Computed values

ωB97M-V/C-PCM//B3LYP-D4 predicts that the aqueous cleavage of the In-N bond of [In(OH)3-NH2]⁻ (a cluster model of InN in an alkali) by acid hydrolysis with H3O⁺ (with 3 extra water molecules treated explicitly, 1 mol L⁻¹ etchant, via hydrolysis) (remark: this method missed its lab check; the change with temperature is unreliable; the metal has fewer neighbors than in many solids, so may react far more easily than its film; the metal may hold too few waters; ωB97M-V's barriers on metals are below measured ones) has a log10 of the Eyring rate constant per bond (s⁻¹) at 80 °C and 1 M etchant of 5.9 and a log10 of the Eyring rate constant per bond (s⁻¹) at 160 °C and 1 M etchant of 7.2.

RPBE on rescaled rev-vdW-DF2 geometries predicts that one phosphorus atom incorporated on the iridium sublattice of IrAl at 4.4 Å below the Al/Ir-terminated (110) face (remark: the same calculation in rev-vdW-DF2 missed its lab check on pure metals) has a reaction energy of P-for-Ir substitution by PH₃ gas, with 3/2 H₂(g) and solid Ir as by-products of 3.32 eV.

PBE0-D3(BJ)//ωB97X-D3(BJ) gives the gas-phase dissociative electron attachment e⁻ + Ru(EtCp)Me(CO) → Ru(EtCp)(CO)⁻ + CH3 (remark: not checked against measurements) a thermodynamic threshold energy at 0 K of 1.30 eV.

r2SCAN+rVV10 predicts that a C atom (bonded to H and 2 O, and to Si of the surface) of intact adsorbed HCOOH on clean Si(100)-p(2×2) surface with asymmetric dimers (areal coverage of 0.85 per square nanometer) (remark: at best metastable, as a reacted form is lower) has a d(C–H) of 1.09 angstrom, a C-O bond length (min) of 1.38 angstrom, a maximum bond distance r_max(C–O) of 1.47 angstrom, a r(C_ads–Si_surf) of 2.00 angstrom and a z − z(top heavy atom of the adsorbate-free surface) of 1.5 angstrom.

r2SCAN+rVV10 gives polar orthorhombic (Pca21) HfO2 ((101) film at -2% biaxial strain) (remark: not checked against measurements) an average low-frequency dielectric constant at constant strain of 20.0, a film k value (static, out-of-plane, fixed strain) of 20.7, an average high-frequency dielectric constant ε∞ of 4.75, a clamped static relative permittivity along a (long axis) of 18.2, a clamped static relative permittivity along b of 20.6 and a static dielectric constant parallel to the polarization axis c at constant strain of 21.1.

PBE0-D3(BJ)//ωB97X-D3(BJ) predicts that bond scission in a free GeCl(NH₂) molecule to form GeCl and NH₂ (remark: not checked against measurements) has an energy required to break the bond at T = 0 K of 3.68 eV.

CCSD(T) with measured sublimation enthalpies and rev-vdW-DF2's formation energy of the solid predicts that the reaction Ti(CH3)Cl3(g) + 2 [AlI3]2(g) + 13/2 H2(g) → TiAl(s) + 3 AlCl(g) + CH4(g) + 12 HI(g) has a ΔrH(298 K) of 16.56 eV.

ωB97X-D3(BJ) gives the gas-phase silylation reaction CrO₂Cl₂ + Si₂H₆ → CrO₂(SiH₃)Cl + SiH₃Cl (remark: a species has a lower, rearranged form) a length of the newly formed Cr–Si bond in the first product of 2.39 angstrom, a first-product Mayer bond order for the newly created Cr–Si bond of 0.80 and a first product's Hirshfeld charge on chromium of 0.60 e.

binary-encounter-Bethe (BEB) theory on Hartree-Fock orbitals with an ωB97M-V threshold predicts that gaseous TaF5(thf) (name: pentafluoro(tetrahydrofuran)tantalum) (remark: not checked against measurements; Hartree-Fock's electronic state may differ from DFT's) has a total electron impact ionisation cross-section at 100 eV of 17.6 Å², a total electron impact ionisation cross-section at 200 eV of 15.7 Å², a total electron impact ionisation cross-section at 500 eV of 10.1 Å² and a total electron impact ionisation cross-section at 1000 eV of 6.34 Å².

r2SCAN+rVV10//rev-vdW-DF2 gives SiH₃OC(CH₃)(CHC(CH₃)(O)) adsorbate on the Si-terminated (111) surface of CoSi₂ (remark: the same calculation in rev-vdW-DF2 missed its lab check; a lower, chelated state may have been missed) an adsorption energy (negative values indicate binding) of -1.41 eV and a formation energy relative to CH₄(g), H₂O(g), SiH₄(g) and H₂(g) of 4.42 eV.

r2SCAN meta-GGA gives an In atom (with a share of the trapped electrons; neighbours O at 2.14, 2.20, 2.25, 2.26 and 2.27 Å; nearest metal Ga at 2.81 Å; 2.0 Å from the defect) at an O vacancy holding one H (charge -1; as H on metal; the missing O was bonded to 1 In, 2 Ga and 1 Zn; nearest metals Ga at 1.8 Å, In at 2.0 Å, In at 2.2 Å, Zn at 2.5 Å and In at 3.2 Å) in amorphous multicomponent oxide with In, Ga and Zn cations in a mole ratio of 1:2:1 (remark: not checked against measurements; a learned potential made the glass; the structure isn't a minimum in HSE06; metals trap two of the electrons, and in HSE06 such forms are almost never as stable as charge +1; without the cell's charged background, about 0.2 eV higher per unit of positive charge; with the core hole its sign may differ) an In 1s binding energy shift without final-state effects, relative to the In average in the defect-free film of -0.04 eV and a ΔEB(In 1s, initial state) with respect to the same site in the defect-free cell of 0.22 eV.

r2SCAN with semicore states predicts that an O atom (bonded to 1 In, 1 Ga and 1 Zn at 1.89 to 2.16 Å) in low-density non-crystalline InGaZnO₄ (mass density 5.53 g/cm³) (pristine, quenched model 2) (remark: such values missed their lab check; a learned potential made the glass) has an oxygen-17 quadrupolar coupling C_Q of 4.20 MHz.

harmonic transition-state theory on optB88-vdW//rev-vdW-DF2 gives the reaction Al(C2H5)* → Al* + C2H5* on Al/Sc-terminated Al3Sc(111) precovered with 13.8 Al per nm² (surface cell area 1.16 nm²) (remark: the same calculation in rev-vdW-DF2 missed its lab check on clean surfaces' barriers; the saddle has no imaginary mode on a rigid slab) a log10 of the rate constant of the forward reaction in s⁻¹ at 200 °C of 4.5, a log10 of the rate constant of the forward reaction in s⁻¹ at 300 °C of 5.8, a log10 of the rate constant of the forward reaction in s⁻¹ at 400 °C of 6.8 and a lg(k_rev/s⁻¹) at 300 °C, site-normalised, unit coverages of 8.8.

TASK on r2SCAN geometries gives SnO2 (P42/mnm) with Nb on 3.12% of the Sn sites (8.6×10²⁰ cm⁻³) (periodic array of neutral dopants, at the undoped r2SCAN lattice, no spin-orbit coupling) (remark: the same calculation in HSE06 missed its lab check; dopant states pin the Fermi level, so the carrier count is an estimate) a c-axis optical effective mass of the undoped host at the same electron density in the rigid-band approximation of 0.276 m_e and an in-plane (⊥ c) electron optical mass for the rigid-band host at equal carrier concentration of 0.335 m_e.

DFT-LDA gives substoichiometric antipolar Pbca Hf₀.₂₅Zr₀.₇₅O₂ missing 4.69% of its oxygen atoms, with the vacancies uncompensated (no applied stress, one SQS realization with cell contents Zr₂₄Hf₈O₆₁) (remark: not checked against measurements) a smallest of the three pseudocubic lattice parameters of 4.979 angstrom, a bpc (apc ≤ bpc ≤ cpc) of 4.988 angstrom and a longest pseudocubic lattice parameter of 5.203 angstrom.

r2SCAN+rVV10 gives wurtzite AlN with Ca on 16.7% of the cation sites and Ge on 16.7% of the cation sites (stress-free, one quasi-random Al32Ca8Ge8N48 cell) (remark: not checked against measurements) an a lattice parameter of 3.214 angstrom and a cell parameter c of 5.138 angstrom.

DD-PBE0 on HSE06 geometries predicts that an interstitial C atom (Cᵢ) in wurtzite AlN (P6₃mc) (charge +1, spin 1/2, about Cs symmetry, nucleus: N with 4 Al at 1.86 to 1.91 Å, 3.73 Å from the atom with the most spin, mean of 2 alike) (remark: the sign means little, as η is near 1) has a ¹⁴N nuclear quadrupole coupling constant of 0.38 MHz.

rev-vdW-DF2 gives an ordered monolayer of the amine C8H19N (R-NH2 → RNH2*, R = octyl) on bare α-Al2O3(0001) (remark: not checked against measurements; a small difference, which magnifies errors) a differential reaction energy per molecule from 2.56 to 3.41 molecules/nm² (negative = favorable) of -1.8 eV and a differential reaction energy per molecule from 3.41 to 5.11 molecules/nm² (negative = favorable) of -1.6 eV.

r2SCAN+rVV10 predicts that the reaction O-WF5* + H2O → O-WF4(OH)* + HF (co-reactant's ligand exchange; following O-H* + WF6 → O-WF5* + HF; the grafted W is bonded to one O of the surface) on OH-terminated α-cristobalite SiO₂(101), 4.9 single SiOH/nm² (1.63 nm² surface cell) (remark: not checked against measurements) has a binding energy before reaction (negative if bound) of -0.74 eV, a ΔE_rxn from the separated reactants to the separated products of 0.11 eV, a best-site reaction energy including product desorption, from separated reactants to separated products (best of the sites found) of -0.03 eV, a reaction energy from separated reactants to adsorbed products, before desorption of 0.01 eV and a product desorption energy of 0.10 eV.

RPBE predicts that rhodium substituted for aluminum at the coincidence interface of RhAl(110) and oxygen-terminated alpha-quartz SiO₂(0001) (SiO₂ strained 0.9% and -1.1% to fit a 10:6 surface-cell match at 0°, antisite density one per 1.25 nm²) (remark: not checked against measurements; an idealized interface, with no sites tried inside the SiO2; the partner has distorted) has an E_seg at the most stable segregation site, relative to a substitutional site in bulk RhAl (negative if bound) of 0.51 eV.

TASK gives breithauptite (NiSb) (remark: not checked against measurements) a ballistic conductance per unit area across the (0001) plane of 0.789 ×10¹⁵ S/m², a ballistic conductance per unit area across the (101̄0) plane of 0.759 ×10¹⁵ S/m², a ballistic conductance per unit area across the (112̄0) plane of 0.762 ×10¹⁵ S/m², a ballistic conductance per unit area across the (101̄1) plane of 0.738 ×10¹⁵ S/m² and a ballistic conductance per area, mean over all planes of 0.745 ×10¹⁵ S/m².

RPBE//r2SCAN+rVV10 gives the etch step *AlF2 + *F → AlF3(g) (the Al is an adatom, and takes F from the terrace) on Al(111) with 3.6×10¹⁴ F/cm² on its terrace (1.10 nm² surface cell) (remark: not checked against measurements; a higher saddle may lie on the way) an activation energy of -0.13 eV, an energy barrier of the back reaction from the adsorbed products of 0.36 eV and an overall activation barrier including product desorption (maximum energy increase from any state to a subsequent one) of 0.45 eV.

B3LYP-D4/C-PCM with no outer waters gives aqueous [MoF2(OH)2(H2O)2]⁻ (octahedral, quartet) a maximum harmonic vibrational wavenumber of 3817 cm^-1.

RPBE//rev-vdW-DF2 gives the reaction SiHF3* → SiF3* + H* on Si-terminated PtSi(011) (axes b < a < c) a transition-state energy referenced to the vapor-phase reactant of 0.54 eV.

r2SCAN-D4//ωB97X-D3(BJ) gives the production of NH₂⁻ plus Nb(NH₂)₃ by dissociative attachment of a free electron to vapor-phase Nb(NH₂)₄ (remark: not checked against measurements) a thermodynamic threshold energy at 0 K of 3.28 eV.

ωB97X-D3(BJ) gives AlH(CH₃)₂ + SiH₃N(CH₃)₂ → AlH(N(CH₃)₂)(CH₃) + SiH₃CH₃ (ligand exchange, gas phase) a ΔS of reaction at 1 bar and 298 K of -26.3 J/(mol K) and a reaction zero-point energy change ΔE_ZPE of 4.1 kJ mol⁻¹.

rev-vdW-DF2 gives RhH(CO)₃ on Rh(111) an adsorbate net charge from Bader charge analysis of -0.39 e, an adsorbate-induced work function change, one adsorbate per 1.01 nm² of 0.40 eV and a top harmonic vibrational frequency of the adsorbed species of 2027 cm^-1.

rev-vdW-DF2 on r2SCAN+rVV10 geometries predicts that one Ag atom on suspended single-layer 1H-MoS₂ with one O substituting for S on the upper side (remark: not checked against measurements) has an out-of-plane diffusion barrier across the sheet from the top side, from the landing site of 6.18 eV and an out-of-plane diffusion barrier across the sheet from the bottom side, from the landing site of 6.13 eV.

rev-vdW-DF2 gives the reaction Mo((CH3)3CN)2(N(CH3)2)2* → Mo((CH3)3CN)(N(CH3)2)2* + (CH3)3CN* on Mo(110) precovered with 3.4 C2H5 per nm² (surface cell area 1.75 nm²) (remark: this method missed its lab check on clean surfaces' barriers) a transition-state energy referenced to the vapor-phase reactant of -1.61 eV and a ΔΔE_TS (covered − clean, each vs. gas phase) of 2.61 eV.

PBEsol on HSE06 geometries gives a vacancy of O in cubic Y2O3 (Ia-3) (charge -1, spin 1/2, about C1 symmetry, nucleus: Y with 6 O at 2.25 to 2.34 Å, 3.85 Å from the atom with the most spin) (remark: hardly checked against measurements for such a metal; the orbital term is left out, and may be large; the isotropic part lacks core polarization) an A_iso(⁸⁹Y) of -11.6 MHz and a ⁸⁹Y dipolar hyperfine coupling constant T (A∥ = A_iso + 2T) of -0.75 MHz.

rev-vdW-DF2 gives Se on Pd's site in free-standing monolayer PdSe2 (pentagonal) a stable charge state at midgap Fermi level of 0.00 e.

scalar-relativistic r2SCAN predicts that a free pair of neutral argon and platinum atoms (lowest-energy electronic solution found, vs. two non-interacting atoms) (remark: not checked against measurements) has an interatomic potential at 0.7 Å of 635.6 eV, an interatomic potential at 0.8 Å of 378.8 eV and an interatomic potential at 0.9 Å of 228.9 eV.